Simulation summary

PBEsol+DMFT gives a neutral Te monovacancy (v_Te) (site 2 of 8) in WMo2VTe8 in P3m1, trigonal (36-atom simulation cell) a largest paramagnetic-state d-shell local moment at long times of 0.739 μB and a largest unscreened (instantaneous) d-shell local moment of 1.976 μB.

DFT-PBEsol gives a substitutional Lu impurity at the Y site (Lu_Y) in Y2ScGa2 in P4/mbm, tetragonal (1 of 12 replaced) an average DOS within approximately ±0.4 eV of the Fermi level of 1.023 states/eV per atom.

hybrid DFT (HSE06) predicts that the (11-20) surface of Y2CS in P63/mmc (9.2 Å film) has an ionisation energy of 3.57 eV.

r2SCAN+SOC predicts that the ordered Mg2.5Zn0.5Ga2 (110) surface in P4/mmm, tetragonal (film thickness 7.0 Å) (remark: doubtful: it includes the strain energy of another functional's geometry) has a surface energy per unit area of 0.68 J/m².

vdW-DF-cx gives Nb2Ru3In in P4/mmm, tetragonal (remark: doubtful: it includes the strain energy of another functional's geometry) a formation energy per atom of -0.21 eV/atom.

hybrid DFT (HSE06) gives a substitutional Nb impurity at the Mo site (Nb_Mo) in HfMoSi in P31m, trigonal (1 of 9 replaced) an average DOS within approximately ±0.4 eV of the Fermi level of 0.610 states/eV per atom.

hybrid DFT (HSE06) gives the K2TlCl3 (001) surface in Immm, orthorhombic (film thickness 6.7 Å) an average nearest-neighbor distance ⟨dNN⟩ of 3.153 angstrom, a geometric slab thickness excluding atomic radii of 4.543 angstrom and a shortest interatomic distance of 3.105 angstrom.

DFT (r2SCAN) predicts that Au2Al in Pnma has a volume per atom of 16.5 Å3/atom.

DFT-PBEsol gives a neutral As vacancy (site 1 of 4) in Al3As2Sb in Pm (48-atom cell) (remark: doubtful) a net spin magnetization integrated over the cell of 0.500 μB and a maximum site-projected spin moment of 0.051 μB.

DFT (LDA) gives the (010) surface of Li2TlCl3 in Immm (10.2 Å film) (remark: doubtful: it includes the strain energy of another functional's geometry) a surface energy per unit area of 0.22 J/m².

PET-OMat-S (machine-learned potential) predicts that Ba8Ir4CuAu3 in R3m, rhombohedral has an energy of mixing ΔE_mix (reference states: Ba2IrCu and Ba2IrAu, both in space group R3m) of 8.081 meV/atom.

HSE12s predicts that ScMn2C2 in Fddd, orthorhombic has a volume per atom of 10.3 Å3/atom.

DFT (r2SCAN) gives a substitutional In impurity at the Al site (In_Al) (site 3 of 4) in TiNi2Al5 in P2/m, monoclinic (1 of 20 replaced) a substitution energy of 1.00 eV.

DFT (r2SCAN) predicts that the RbMgSbBr6 (11-20) surface in P312, trigonal (film thickness 7.1 Å) has a conduction band minimum below the vacuum level of 3.68 eV.

DFT-PBEsol predicts that the WCrFeAl (110) surface in F-43m, cubic (film thickness 6.2 Å) has a net magnetization of 0.56 μB/atom.

PET-OMat-S (machine-learned potential) gives neutral interstitial Ge (Ge_i) in Sr2GeO4 (strontium orthogermanate) in I4/mmm, tetragonal (relative to the pure elements, supercell of 35 atoms) a formation enthalpy of 5.28 eV.